Simulation summary

Crystal  Space group  Theory  E_form [eV atom⁻¹]
orthorhombic MnSrSbAs  Imm2, no. 44  r²SCAN+rVV10  -0.89
rhombohedral Tl2MgC2O6  R-3, no. 148  r²SCAN+rVV10  -1.70